Calculated properties

1. tetragonal copper zinc gallium selenide CuZn2GaSe4 [#112]: r2SCAN+rVV10, from the elastic constants polycrystalline longitudinal sound velocity 4.51 km/s, polycrystalline transverse sound velocity 2.37 km/s, Debye characteristic temperature from elastic data 279 K